DFT results

crystal	symmetry	case	theory	remark	result
InGaZnO4	P2/m	Ga on Zn's site next to Zn on Ga's site, Ga and Zn ordered in rows, charge 0, atom: O with 3 Ga at 1.92 to 1.94 Å and 1 Zn at 2.45 Å, 1.9 Å from the defect	PBEsol ΔSCF on r²SCAN geometries	such values missed their lab check	O 1s XPS chemical shift vs. the equivalent site in the defect-free crystal 0.35 eV; O 1s core-level binding energy shift relative to the average over O sites in the perfect crystal 0.62 eV
dried amorphous SiO₂ surface with strained, exposed Si and a free OH density of 1.4 nm⁻²	-	O atom (in C2H5O; bonded to C, and to Si of the surface) of reacted Si(OEt)4 (split into C6H15O3Si (on O) and C2H5O (on Si)), adsorbate coverage of 0.69 per nm²	HSE06 ΔSCF on r²SCAN+rVV10 geometries	not checked against measurements; one small patch, and a learned potential made the glass; the surface is metastable, as it has a lower form; other products may be lower	O 1s binding energy shift vs. O bound to C and Si in gaseous Si(OEt)4 0.26 eV